DFT results

Formula	Symmetry	Theory	Result
Cs2InBi2	C2/m	r2SCAN+rVV10	real part of the dielectric function at 633 nm 7.4; absorptive part ε2 of the complex permittivity for 633 nm light 9.5
NiPd₃As₈	R-3	DFT-r2SCAN	Vzz(Ni) -2.33 ×10²¹ V/m²; electric field gradient asymmetry η at the nickel nucleus 0.00; absolute value of eQV_zz/h at the nickel nucleus 9.11 MHz; highest NQR transition frequency for Ni 4.55 MHz
Ti₁₂AuGa₃	Pmmm	DFT-r2SCAN	cell volume per atom 16.3 Å³ per atom
Nb4MoGe3	I4/mcm	DFT-r2SCAN	absolute value of eQV_zz/h at the molybdenum nucleus 2.87 MHz; highest NQR transition frequency for Mo 0.862 MHz
CaAgSb	P63/mmc	r2SCAN+rVV10	real part of the dielectric function at 633 nm 29; absorptive part ε2 of the complex permittivity for 633 nm light 12
FeCoPd₄	C2/m	DFT-r2SCAN	elastic tensor component C11 289 GPa; elastic tensor component C12 151 GPa; elastic tensor component C13 111 GPa; elastic tensor component C22 247 GPa; elastic tensor component C23 128 GPa; elastic tensor component C33 312 GPa
CaY₅N₆	C2/m	DFT-r2SCAN	hyperbolic bandwidth 0.00 eV; ⟨ε2^inter⟩ (800–2500 nm) 4.2
Ca₄Bi₃	I-43d	r2SCAN+rVV10	real part of the dielectric function at 633 nm 11; absorptive part ε2 of the complex permittivity for 633 nm light 1.4
Cs₂Nb₄O₁₁	Imma	r2SCAN shifted to the HSE06 gap	static refractive index n(0) 2.04; ε_inf 4.15; refractive index at 589 nm 2.10; optical birefringence (λ → ∞) 0.102; refractive-index anisotropy at 589 nm 0.119; Abbe value 23
Nb₂V₂W₃	C2/m	DFT-r2SCAN	interband part of Im ε(ω) at a photon energy of 3 eV 20; interband part of Im ε(ω) at a photon energy of 5 eV 21
CsNaHfS₃	Cmcm	r2SCAN+rVV10	absolute value of eQV_zz/h at the sodium nucleus 0.521 MHz; highest NQR transition frequency for Na 0.297 MHz; Vzz(Hf) 10.6 ×10²¹ V/m²; electric field gradient asymmetry η at the hafnium nucleus 0.15; absolute value of eQV_zz/h at the hafnium nucleus 862 MHz; highest NQR transition frequency for Hf 184 MHz
Ba₄Te₃F₂	C2/m	r2SCAN+rVV10	Pugh's ductility index (B/G) 2.08; longitudinal sound velocity 3.31 km s⁻¹; transverse elastic wave velocity vt 1.79 km s⁻¹; average acoustic velocity 2.00 km s⁻¹; θD 184 K; κL,min 0.37 W/m·K
La₃Pt₈Al	R3m	DFT-r2SCAN	real part of the dielectric function at 633 nm 5.6; absorptive part ε2 of the complex permittivity for 633 nm light 21
AgPdCl₃	C2/m	DFT-HSE06	calculated direct band gap 2.01 eV; calculated band-gap energy (incl. SOC) 1.98 eV
AgPuH₂Br₈	P-1	r2SCAN+rVV10	mean Bader atomic volume of silver 18.0 Å³; mean Bader atomic volume of plutonium 18.8 Å³; mean Bader atomic volume of hydrogen 5.1 Å³; mean Bader atomic volume of bromine 36.0 Å³
Na₄ThNp₃S₈	R-3m	DFT-r2SCAN	thorium 6d occupation number per atom 2.3; thorium 5f occupation number per atom 0.6; DOS-weighted average of E − EF over occupied Th 5f states -3.59 eV; neptunium 6d occupation number per atom 2.0; neptunium 5f occupation number per atom 4.2; DOS-weighted average of E − EF over occupied Np 5f states -1.45 eV